Computed values

- ZrW3C2 [P63/mmc]: GGA-PBEsol electronic density of states near the Fermi level (within about 0.4 eV) 0.702 states/eV per atom
- VNbO4 [#65], 4 GPa: GGA-PBEsol unit-cell edge length a 6.535 Å, cell length b 6.621 Å, unit-cell parameter c 2.937 Å, ρ 5.432 g cm⁻³, mean distance to the closest neighbouring atom 1.957 Å
- TaSnS4, two-dimensional crystal, in the unit cell of TaSnSe4: GGA-PBEsol electronic density of states near the Fermi level (within about 0.2 eV) 0.408 states/eV per atom
- MgCuVF6 [#163]: PBE+U unit-cell edge length a 5.203 Å, unit-cell parameter c 9.218 Å